First-principles data

At the RPBE level, ordered S-for-Si substitution (1 per 16 Si sites) in Si (space group Fd-3m) (R3m Si₁₅S simulation cell, zero net charge) (remark: a metastable form, as the cell has a lower one with no load) shows a lattice constant a_avg expressed for the parent unit cell of 5.496 Å, an average unit-cell angle α referred to the host lattice of 89.34 °, a mean lattice angle β of the host cell of 89.34 ° and a γ, host cell mean of 89.34 °.

According to r2SCAN, an ordered alloy with Fe on 1 of 16 Mo sites in Mo (space group Im-3m) (neutral Mo15Fe cell of symmetry Pm-3m) has a lattice constant a_avg expressed for the parent unit cell of 3.139 Å and a local magnetic moment on Fe of 2.81 Bohr magnetons.

At the r2SCAN level, ordered Sb-for-W substitution (1 per 16 W sites) in W (space group Im-3m) (uncharged W₁₅Sb ordered cell, symmetry Pm-3m) shows a lattice constant a_avg expressed for the parent unit cell of 3.180 Å.